Computed values

formula	symmetry	system	theory	remark	highest optical phonon frequency at Γ [1/cm]
AuLaSe2	Pnnm	-	HSE06	without LO-TO splitting	229
KHI2	I4/mcm	+1.5% biaxial strain in the (001) plane	PET-OMat-S (machine-learned potential)	without LO-TO splitting	754
ZrTi4	I4/m	-	SevenNet-l3i5 (machine-learned potential)	doubtful: it relaxed to a cell whose proportions differ from the given one's by over 8%; without LO-TO splitting	184
hafnium molybdate (HfMo2O8)	P-3m1	-3.6% biaxial strain in the (0001) plane, other dimensions held	r2SCAN+D3(BJ)	without LO-TO splitting	1078